When ZnRb2GeSe4 (I-42m) is calculated with DFT-LDA (remark: without LO-TO splitting), the highest phonon wavenumber at q = 0 (without LO–TO splitting) is 280 cm-1. We ran DFT (PBEsol) on IrRbCs2Cl6 (Fm-3m) and found that its formation enthalpy is -1.5 eV per atom. We ran r2SCAN meta-GGA on AgRbH2Br4 (I222) and found that its lowest zone-center optical phonon frequency (negative if imaginary) is 16.70 cm-1, its orientationally averaged electronic relative permittivity εr,∞ is 3.088 and its directionally averaged long-wavelength refractive index is 1.757. When In4CuNi (P4/mmm) (same cell size and shape as NiAgIn4) is calculated with HSE12s+SOC, the calculated band gap is 0.0 eV. We ran DFT-LDA on TeS (P63mc) (remark: doubtful: it includes the strain energy of another functional's geometry) and found that its E − E(P1) is 453.8 meV/atom. We ran r2SCAN meta-GGA on Zn2CdSSe2 (Cm) (remark: without LO-TO splitting) and found that its highest phonon wavenumber at q = 0 (without LO–TO splitting) is 299 cm-1. When cubic NbBaO3 is calculated with AM05 (remark: doubtful: it includes the strain energy of another functional's geometry), the formation enthalpy is -3.1 eV per atom. When InRuSc2 (P4/mmm) is calculated with HSE06 hybrid DFT (remark: doubtful), the mean Fermi speed is 7.964 10⁵ m/s. When In2Al4Se5S (Cm) is calculated with HSE06+D3(BJ), the formation enthalpy is -0.7 eV per atom. We ran DFT (PBEsol) on TiNbPt6 (P4/mmm) (remark: without LO-TO splitting) and found that its highest phonon wavenumber at q = 0 (without LO–TO splitting) is 243 cm-1. When Cd4K2RbCsAs4 (C2/m) (+2.4% axial strain in the [001] direction) is calculated with DFT (PBEsol), the lowest zone-center optical phonon frequency (negative if imaginary) is 35.92 cm-1. We ran r2SCAN meta-GGA on WC-type zirconium monotelluride (under biaxial strain of +0.8% in the (10-10) plane) and found that its lowest zone-center optical phonon frequency (negative if imaginary) is 191.7 cm-1.